formula & space group & system & method & remark & result \\
\hline
orthorhombic Ge1 Nb2 Si1 W1 & Pmc2$_1$ & - & HSE06 & - & formation enthalpy -0.43 eV atom⁻¹ \\
HfAuAl & P-62m & (10-10) surface, 17.5 Å film & r²SCAN+D3(BJ)-ATM & - & work function φ 3.99 eV \\
cubic Ni1 Y2 Zn1 & Fm$\bar{3}$m & (110) face, slab thickness = 4.8 Å & PBEsol & - & specific surface energy 1.10 J m-2 \\
alpha-cristobalite GeO2 & P41212 & (100) surface, 7.5 Å film & HSE06 & - & ionization potential (IP) 8.98 eV \\
monoclinic As2 Cu2 K3 Na1 & Pm & - & HSE06 & - & calculated largest spacing between adjacent energy levels near the Fermi level 1.569 eV; calculated E$_{gap}$ (HOMO-LUMO) 1.569 eV \\
tetragonal Se1 Ti3 & I$\bar{4}$ & (100) face, slab thickness = 10.1 Å & LDA & doubtful: it includes the strain energy of another functional's geometry & specific surface energy 2.04 J m-2 \\
orthorhombic Mg2 Ni1 Rh1 Sb2 & Ibam & (010) face, slab thickness = 18.6 Å & HISS & - & work function φ 4.14 eV \\
tetragonal Au2 P1 Sr1 & I$\bar{4}$m2 & (100) face, slab thickness = 8.7 Å & rVV10 & - & calculated energy band gap 0.00 eV \\
WCrFeAl & F-43m & (110) surface, 4.1 Å film & HSE06 & doubtful: it includes the strain energy of another functional's geometry & specific surface energy 1.73 J m-2 \\
NiAs-type TiS & - & point defect Ta$_{Ti}$, 1 of 18 replaced & PET-OMat-S (machine-learned potential) & - & ΔE$_{sub}$ 1.32 eV \\
trigonal Ge2 P1 V6 & P31m & - & AM05 & - & N(E) within ~0.4 eV of E$_F$ 0.889 states/eV per atom \\
tetragonal Co4 In5 Ni1 & P4/mmm & (110) face, slab thickness = 4.4 Å & HSE06 & - & calculated energy band gap 0.00 eV \\